Crystal  Space group  System  Theory  Remark  Result
inverse spinel zinc orthostannate  No. 91  Ni atom occupying a Zn lattice site, site 4a, first coordination shell 6 × O, average site–O distance 2.13 Å  r2SCAN with HSE06 band edges  less sure for a partly filled d or f shell; the host's gap may be too narrow; this method missed its lab check  (2+/+) level relative to the valence band maximum 0.97 eV; (2+/+) level's depth below the conduction band minimum 2.30 eV; (+/0) level relative to the valence band maximum 1.45 eV; (+/0) level's depth below the conduction band minimum 1.82 eV
tetragonal strontium titanium oxide  -  Co atom occupying a Ti lattice site, 0 charge state, S = 1/2, symmetry close to C1  HSE06  some of the distortion may be the host's own  total spin population on the Co atoms 1.01 electrons; total spin population on the O atoms -0.01 electrons; total spin population on the Sr atoms 0.01 electrons; total spin population on the Ti atoms -0.01 electrons
vacant O site in amorphous In–Mg–Zn oxide (In:Mg:Zn = 3:1:2)  -  site-averaged value  DD-PBE0  a learned potential made the glass; not checked against measurements; leaves out sites that trap nothing, so probably too deep for the whole film; some of its traps are shallow in r2SCAN, and may ionise in a larger cell  (2+/0) level's depth below the conduction band minimum -0.03 eV; CTL (+2/0) depth from the CBM, including any downhill hop at each charge -0.16 eV; ε(+2/0) below the CBM, with both charge states at the same site 0.18 eV
amorphous GaZnO_x (Ga/Zn = 2/1)  -  Ga atom (with a share of the trapped electrons; neighbours O at 1.95, 1.97 and 2.03 Å; nearest metal Zn at 2.41 Å; 1.56 Å from the defect) at an O vacancy (charge 0; the missing O was bonded to 2 Ga and 1 Zn; nearest metals Zn at 1.3 Å, Ga at 1.6 Å, Ga at 2.8 Å, Ga at 3.2 Å and Ga at 3.5 Å)  r2SCAN  a learned potential made the glass; includes a lasting rearrangement of the glass  sphere-projected s population difference for the same atom (defective minus defect-free) 0.17